Simulation summary

Tetrakis(dimethylamido)hafnium adsorbed on a full inhibitor layer of acetylacetone (enol) (bound by Hacac + NH2* → C5H7O2* + NH3; 3.4 per nm²) on a-Si3N4 with 4.3 NH2/nm² and 4.3 NH/nm² (1.16 nm² cell, gas at 10 Pa) was studied in transition-state theory on HSE06-D3(BJ)//r2SCAN+rVV10 (remark: not checked against measurements; one patch of a glass that a learned potential made; the slab has a lower form; with estimated vibrations), where its log10 of the equilibrium site occupancy (fraction of sites) by the intact molecule at 250 °C, neglecting reactions equals -11.1.
Within transition-state theory on rev-vdW-DF2//r2SCAN+rVV10, bis(tert-butylimido)bis(dimethylamido)molybdenum adsorbed on a full inhibitor layer of butanal (bound by butanal → C4H7O* + ½ H2; 5.9 per nm²) on bare (110) face of molybdenum (1.54 nm² cell, gas at 10 Pa) (remark: not checked against measurements; with estimated vibrations) is found to have a log10 of the equilibrium site occupancy (fraction of sites) by the intact molecule at 250 °C, neglecting reactions of -10.8.
SiHCl3 adsorbed on Si(100)-(2×1):Cl with one Cl per dimer atom (1.18 nm² cell, gas at 10 Pa) was studied in transition-state theory on HSE06-D3(BJ)//r2SCAN+rVV10 (remark: not checked against measurements), where its log10 of the equilibrium site occupancy (fraction of sites) by the intact molecule at 250 °C, neglecting reactions equals -9.4.
(2,4-dimethylpentadienyl)(ethylcyclopentadienyl)ruthenium adsorbed on a full inhibitor layer of butanethiol (bound by BuSH → C4H9S* + ½ H2; 5.6 per nm²), less one molecule per cell, on bare TiN(100) (1.78 nm² cell, gas at 10 Pa) was studied in transition-state theory on optB88-vdW//r2SCAN+rVV10 (remark: not checked against measurements; its electronic state is in doubt; the reference layer relaxed to a lower form; with estimated vibrations), where its log10 of the equilibrium site occupancy (fraction of sites) by the intact molecule at 250 °C, neglecting reactions equals -8.5.